First-principles data

GGA-PBE gives a (001) film of LaBi (about 10 Å thick, with Ga for the outermost La) a workfunction of 4.64 eV.

GGA-PBE predicts that the (010) surface of KCO2 [Pbam] (5.5 Å film) has a workfunction of 3.72 eV.

r²SCAN gives a (001) slab of alpha-Bi2Pd [C2/m, monoclinic] (11.2 Å thick layer) a workfunction of 4.21 eV.

LDA gives a 2D form of HfZrVSe6 [P3m1, trigonal] (thickness of 2 layers) (remark: doubtful) a workfunction of 5.76 eV.

GGA-PBE gives the (101) surface of CoNiSi4 [P4/mmm] (12.3 Å film) a workfunction of 4.89 eV.

GGA-PBEsol gives Ge-site Li (3-fold site) in a sheet of Ge2PBr (12.5% Li-doped) a workfunction of 5.67 eV.

GGA-PBE predicts that a (100) slab of TaWMo [Fmm2, orthorhombic] (4.8 Å thick layer) has a workfunction of 3.97 eV.

r²SCAN+rVV10 gives a 2D form of MoReS4 [C2/m, monoclinic] (1 layer thick) a workfunction of 4.65 eV.

LDA predicts that a (11-20) slab of CoNiGeSi3 [R3m, rhombohedral] (7.7 Å thick layer) has a workfunction of 4.99 eV.

GGA-PBEsol predicts that a sheet of HfSn2Te5Se (remark: doubtful) has a workfunction of 5.36 eV.

MS2 predicts that a (10-10) slab of In2BiTe3 (approx. thickness: 8 Å, orientation: {211} (parent cubic basis), substitution: Y for outermost In) has a workfunction of 4.95 eV.

GGA-PBEsol gives a (110) slab of fcc Co (7.3 Å thick layer) (remark: doubtful) a workfunction of 4.63 eV. As measured, Co (fcc, Fm-3m) has a work function of 5 eV.

GGA-PBEsol gives Pb substituting for Sb (site 2 of 2) in a sheet of Bi2Sb2SeSTe4 (1 in 4) (remark: doubtful) a workfunction of 5.83 eV.

r²SCAN predicts that a (110) slab of CoCuAl [F-43m, cubic] (7.7 Å thick layer) has a workfunction of 4.25 eV.

LDA predicts that a (110) slab of NiAg2Al3 [P4/mmm, tetragonal] (4.2 Å thick layer) has a workfunction of 4.38 eV.

GGA-PBEsol gives a (10-10) slab of MnSe [P63/mmc, hexagonal] (9.8 Å thick layer) (remark: not the ground state) a workfunction of 4.79 eV.

r²SCAN gives a 2D form of Sn2GeTe2Se4 a workfunction of 5.38 eV.

GGA-PBEsol gives a (001) slab of MnS2 [Pa-3, cubic] (5.4 Å thick layer) a workfunction of 4.75 eV.

r²SCAN predicts that a (10-10) slab of TiReSi [P-62m, hexagonal] (19.5 Å thick layer) has a workfunction of 4.55 eV.

LDA predicts that a (101) slab of PdPb2 [I4/mcm, tetragonal] (11.1 Å thick layer) has a workfunction of 4.13 eV.

GGA-PBE gives a (100) slab of ordered Hf0.5Ti0.5N [P4/nmm, tetragonal] (9.4 Å thick layer) a workfunction of 3.49 eV.

PBE+D4 predicts that the (0001) surface of 4H-Cu [P63/mmc] (6.3 Å film) has a workfunction of 4.71 eV. Experimentally, Cu (phase not stated) has a work function of 4.65 eV (polycrystal or average over low-index faces).

PBE+D3(BJ) gives a sheet of ZrSnSe4 [P2/m] (1 layer) a workfunction of 5.82 eV.

LDA gives a (100) slab of Au3CuSn4 [C2/m, monoclinic] (10.8 Å thick layer) a workfunction of 4.50 eV.

GGA-PBEsol gives a (10-10) slab of MgPdO2 [R-3m, rhombohedral] (5.3 Å thick layer) a workfunction of 5.16 eV.

GGA-PBEsol predicts that a (11-20) slab of V2CSi [R-3m, rhombohedral] (4.3 Å thick layer) has a workfunction of 3.98 eV.

GGA-PBEsol predicts that a (11-20) slab of TaMoCN [P-6m2, hexagonal] (7.3 Å thick layer) has a workfunction of 3.99 eV.

LDA gives a sheet of TaMoSe4 [Cm] (1 layer) a workfunction of 5.72 eV.

GGA-PBE gives a (11-20) slab of VMoN2 [P-6m2, hexagonal] (4.2 Å thick layer) a workfunction of 3.99 eV.

WC predicts that a (111) slab of α-Sn (slab thickness 15.1 Å, H-passivated) has a workfunction of 4.47 eV.

rev-vdW-DF2 predicts that a 2D form of PtTe [R-3m, rhombohedral] (thickness of 4 layers) has a workfunction of 4.78 eV.

GGA-PBE predicts that a neutral Bi-on-Te antisite defect in a sheet of Bi2Te2Se (35 atoms/cell) (remark: doubtful) has a workfunction of 5.35 eV.